When YSbO4 (P4/nbm, No. 125) is calculated with r2SCAN, the net spin moment is 0.00 μB/atom.
We ran PBE0 on stillwellite-type barium borophosphate (remark: without LO-TO splitting) and found that its highest optical phonon frequency at Γ is 1209 cm-1.
Experimentally, MgO (Fm-3m) has a work function of 3.5 eV (catalyst support, listed as n-type). When the CsCl-type magnesium oxide(100) surface is calculated with r2SCAN, the E_vac − E_F is 1.95 eV.
When CdMgSeS (P3m1, No. 156) is calculated with r²SCAN+rVV10, the lattice thermal conductivity along the a axis at 300 K from the Boltzmann transport equation with r2SCAN is 10.08 W/mK, the b-axis lattice thermal conductivity at 300 K from the Boltzmann transport equation with r2SCAN is 10.08 W/mK, the κ_L along c at 300 K (r2SCAN-BTE) is 6.87 W/mK, the phonon mean-free-path at a normalised accumulated thermal conductivity of 0.5 at 300 K (Peierls–Boltzmann equation, r²SCAN) is 32.4 nm, the isotropic average of the lattice thermal conductivity tensor at 300 K without isotopic disorder (phonon Boltzmann equation, r2SCAN meta-GGA) is 9.31 W/mK and the Γ_4ph/Γ_total of heat-carrying phonons at 300 K (r2SCAN, BTE) is 21.0 %.
We ran r2SCAN on chalcopyrite cadmium silicon arsenide and found that its lattice thermal conductivity along the most conductive direction at 300 K (BTE, r2SCAN) is 7.91 W/mK.
We ran HSE06 on Li11ZrSb5 (Cm) and found that its calculated band-gap energy is 0.80 eV.
When tin(IV) selenite (P21/c, No. 14) (temperature: 300, grain: 50) is calculated with Boltzmann equation in the hybrid HSE06, the average κ_L at 300 K (HSE06, BTE) is 4.18 W/mK, the phonon thermal conductivity κ_ph in the direction where it is lowest, from the Boltzmann equation with HSE06 at 300 K is 3.07 W/mK, the lattice thermal conductivity anisotropy ratio κ_max/κ_min at 300 K (BTE, HSE06) is 1.71, the average fractional linewidth Γ/ω at T = 300 K from the HSE06 phonon BTE is 2.12 %, the coherence fraction κ_C/κ_L at 300 K (HSE06, BTE) is 5.68 % and the isotropically averaged κ_ph for 50 nm grains at 300 K at the HSE06 level is 2.5 W/mK.
We ran r²SCAN+U on the GaMnSbO5(011) surface (Pbam, No. 55) and found that its surface energy γ is 0.56 J m-2.
When the (001) surface of Mg2HfZr2 (I4/mmm) is calculated with r2SCAN, the E_vac − E_F is 3.00 eV.
When Ga3CuAs2Te2 (C2, No. 5) (temperature: 600, bands: hse06, carriers: electrons, doping: 19) is calculated with phonons at Γ and the response to a field (r²SCAN), the ε_s (AMSET input) is 15.3 and the effective polar optical phonon energy ħω_po is 25 meV.
We ran Boltzmann equation in r²SCAN on SrSiN2 (P21/c) and found that its coherence fraction κ_C/(κ_P + κ_C) at 300 K from r2SCAN BTE calculations is 8.60 %, its κ_L,max/κ_L,min at 300 K (r2SCAN, BTE) is 1.79, its minimum over directions of the lattice thermal conductivity κ_l at 300 K from r2SCAN Boltzmann transport is 3.03 W/mK, its mean relative spectral width of the phonon modes at 300 K from Boltzmann transport theory at the r²SCAN level is 1.97 % and its orientationally averaged κ_lat at 300 K from r2SCAN is 4.31 W/mK.
When Fe3VSi2 (P-3m1, No. 164) is calculated with r²SCAN+DMFT at 600 K with a fixed double counting, the relative change in resistivity for a tenfold reduction in the assumed scattering rate is 46 %.